{"compound": "ScPtSn", "space_group": "F-43m", "method": "DFT (r2SCAN)", "density [g/cm³]": 9.152, "mean distance to the nearest neighbour [Å]": 2.765, "lattice constant a [Å]": 6.385, "mean distance from the Pt site to its 8 nearest neighbours [Å]": 2.765}
{"compound": "CuHg2GaTe4", "space_group": "I-4", "method": "DFT (r2SCAN)", "density [g/cm³]": 6.972, "mean distance to the nearest neighbour [Å]": 2.650, "lattice constant a [Å]": 6.326, "lattice constant c [Å]": 12.44, "mean distance from the Te site to its 4 nearest neighbours [Å]": 2.729}
{"compound": "CaFe2HfO6", "space_group": "R3", "method": "hybrid DFT (HSE06)", "remark": "not the ground state", "density [g/cm³]": 6.103, "mean distance to the nearest neighbour [Å]": 1.991, "lattice constant a [Å]": 5.336, "lattice constant c [Å]": 14.11, "mean distance from Fe to its 6 nearest neighbours [Å]": 2.061}
{"compound": "AgCuAl2", "space_group": "Cm", "method": "DFT (PBEsol)", "density [g/cm³]": 6.348, "mean distance to the nearest neighbour [Å]": 2.628, "lattice constant a [Å]": 9.038, "lattice constant b [Å]": 2.900, "lattice constant c [Å]": 4.558, "β of the conventional cell [°]": 99.18}
{"compound": "InGa2P3", "space_group": "Imm2", "method": "DFT (PBEsol)", "density [g/cm³]": 4.424, "mean distance to the nearest neighbour [Å]": 2.381, "lattice constant a [Å]": 3.939, "lattice constant b [Å]": 11.83, "lattice constant c [Å]": 5.593, "mean distance from the P site to its 4 nearest neighbours [Å]": 2.419}
{"compound": "HfZnNi", "space_group": "I4mm", "method": "DFT (r2SCAN)", "density [g/cm³]": 11.15, "mean distance to the nearest neighbour [Å]": 2.632, "lattice constant a [Å]": 3.236, "lattice constant c [Å]": 8.604, "mean distance from the Zn site to its 10 nearest neighbours [Å]": 2.733}
{"compound": "SrPtPdZn", "space_group": "R3m", "method": "DFT (r2SCAN)", "density [g/cm³]": 8.658, "mean distance to the nearest neighbour [Å]": 2.702, "lattice constant a [Å]": 4.409, "lattice constant c [Å]": 15.53, "mean distance from the Pd site to its 7 nearest neighbours [Å]": 2.722}
{"compound": "Y3PdZn3Si2", "space_group": "P-62m", "method": "DFT (r2SCAN)", "density [g/cm³]": 6.015, "mean distance to the nearest neighbour [Å]": 2.731, "lattice constant a [Å]": 6.875, "lattice constant c [Å]": 4.218, "mean distance from the Pd site to its 9 nearest neighbours [Å]": 2.740}